Computed values

Ta5W3 (P4/mmm, tetragonal) | SevenNet-l3i5 (machine-learned potential) | volume 17.4 Å³/atom